* bixbyite indium oxide (Ia-3, #206), silver at the indium position (AgIn), charge -1, spin 1/2, on the In site with 6 O at a mean 2.19 Å, about C2 symmetry, nucleus: In with 6 O at 2.15 to 2.19 Å, 3.75 Å from the atom with the most spin, mean of 2 alike: DD-PBE0 on HSE06 geometries quadrupole coupling eQVzz/h of ¹¹⁵In 164 MHz, net spin on the atom (in its Voronoi cell) 0.001 electrons